Be2Zn5Hg3Te10 in Pm by r2SCAN → mean distance from Zn to its 4 nearest neighbours 2.641 Å, mean distance from Hg to its 4 nearest neighbours 2.802 Å
ZnHgSe2 in Cm by PBEsol → mean distance from Zn to its 4 nearest neighbours 2.456 Å
ordered Hg0.25Zn0.5Cd0.25S in No. 6 by PBEsol → mean distance from Zn to its 4 nearest neighbours 2.363 Å, mean distance from Cd to its 4 nearest neighbours 2.494 Å
ordered Cu2Zn0.5Cd0.5PbTe4 in No. 38 by PBEsol → mean distance from Zn to its 4 nearest neighbours 2.639 Å